Simulation summary

GGA-PBEsol predicts that Ta-site Te (TeTa) in M-type LuTaO$_{4}$ (1 in 4) has a ΔE$_{sub}$ of 7.51 eV. PET-OMat-S (machine-learned potential) predicts that Pt substituting for Co in MgLaCoAl2 (P4/mmm) (1 in 8) has a ΔE$_{sub}$ of -1.07 eV. HSE gives Al-site Ge (GeAl) in tetragonal WZnAl$_{2}$ intermetallic (I4/mmm) (1 in 18) (remark: doubtful: it includes the strain energy of another functional's geometry) a ΔE$_{sub}$ of 0.89 eV. r²SCAN predicts that a substitutional bismuth impurity at the aluminum site in γ′-AlCu<sub>3</sub> (1 in every 8 substituted) (remark: doubtful: two programs disagree under PBEsol) has a ΔE$_{sub}$ of 2.38 eV. GGA-PBEsol predicts that Li substituting for Ni in Pt3NiCuAl3 (R3) (1 in 4) has a ΔE$_{sub}$ of 0.09 eV. rVV10 gives S-site As (AsS) (site 2 of 2) in orthorhombic SeS (P2$_{1}$2$_{1}$2$_{1}$) (1 in 16) a ΔE$_{sub}$ of 0.56 eV. r²SCAN gives Ga-site Ru (RuGa) in rock-salt GaN (1 in 16) (remark: doubtful: the run may have ended in a false, metastable or unconverged electronic or spin state) a ΔE$_{sub}$ of 2.28 eV. HSE gives Ra-site Cs (CsRa) in monoclinic radium arsenide (RaAs$_{3}$) (C2/m) (1 in 8) (remark: doubtful: it includes the strain energy of another functional's geometry) a ΔE$_{sub}$ of 1.70 eV. SOGGA11 gives Ba-site La (LaBa) in orthorhombic barium calcium zinc selenide (BaCaZnSe$_{3}$) (Cmcm) (1 in 6) (remark: doubtful: it includes the strain energy of another functional's geometry) a ΔE$_{sub}$ of 0.98 eV. HSE gives Ba-site La (LaBa) in orthorhombic BaCa$_{2}$Au$_{2}$ intermetallic (Cmc2$_{1}$) (1 in 6) (remark: doubtful: this method may have relaxed the cell to another structure than the given one) a ΔE$_{sub}$ of 0.04 eV. r²SCAN predicts that Li-site Ca (CaLi) in cubic lithium titanium iridium silicide (LiTiIrSi) (F$\bar{4}$3m) (1 in 16) has a ΔE$_{sub}$ of 3.11 eV. PET-OMat-S (machine-learned potential) gives Ti-site vanadium (site 1 of 2) in tetragonal Ti$_{3}$Sn intermetallic (I4/mmm) (1 in 27) a ΔE$_{sub}$ of 0.52 eV. r²SCAN gives Zn-site Sc (ScZn) in LN-type ZnTiO$_{3}$ (1 in 8) a ΔE$_{sub}$ of -4.05 eV. r²SCAN+rVV10 gives Sc-site Mg (MgSc) (3-fold site) in rhombohedral Sc$_{2}$Ge$_{3}$S$_{3}$Te$_{3}$ (R3m) (1 in 6) a ΔE$_{sub}$ of 0.94 eV. MACE-MPA-0 (machine-learned potential) predicts that Ca-site Ta (TaCa) in tetragonal calcium yttrium selenide (Ca$_{6}$YSe$_{8}$) (I4/mmm) (1 in 12) has a ΔE$_{sub}$ of 3.20 eV. r²SCAN gives O-site S (SO) (next to 2 Ir) in tetragonal calcium iridium oxide (Ca$_{2}$Ir$_{2}$O$_{7}$) (I4$_{1}$/amd) (1 in 28) a ΔE$_{sub}$ of 2.71 eV. r²SCAN predicts that Zn-site Ag (AgZn) in trigonal calcium zinc oxide (CaZnO$_{2}$) (P3$_{1}$21) (1 in 9) has a ΔE$_{sub}$ of 3.63 eV. DFT-LDA predicts that Ca substituting for Ba in BaSe2S (P-421m) (1 in 8) (remark: doubtful: it includes the strain energy of another functional's geometry) has a ΔE$_{sub}$ of 0.81 eV. DFT-LDA predicts that Ba-site Cs (CsBa) (next to 12 Ag and 6 Au) in orthorhombic Ba$_{2}$Au$_{5}$Ag$_{5}$ intermetallic (Pmmm) (1 in 4) (remark: doubtful: it includes the strain energy of another functional's geometry) has a ΔE$_{sub}$ of 1.83 eV. r²SCAN gives Ge substituting for Sn in Cu2HgSnTe4 (I-42m) (1 in 4) a ΔE$_{sub}$ of 0.39 eV. PET-OMAD-S (machine-learned potential) gives Au-site Ag (AgAu) (site 1 of 3) in rhombohedral Ca$_{3}$Au$_{4}$ intermetallic (R$\bar{3}$) (1 in 16) a ΔE$_{sub}$ of 0.80 eV. DFT-LDA predicts that P-site As (AsP) (site 1 of 2) in monoclinic La$_{5}$P$_{4}$S (C2/m) (1 in 12) (remark: doubtful: it includes the strain energy of another functional's geometry) has a ΔE$_{sub}$ of 0.05 eV. PET-OMat-S (machine-learned potential) gives Cu-site Zn (ZnCu) in cubic NbIrCu$_{4}$ intermetallic (F$\bar{4}$3m) (1 in 16) a ΔE$_{sub}$ of -0.41 eV. TM gives Hg-site Ga (GaHg) in monoclinic Hg$_{2}$As$_{3}$Br (C2/c) (1 in 12) (remark: doubtful: it includes the strain energy of another functional's geometry) a ΔE$_{sub}$ of 0.18 eV.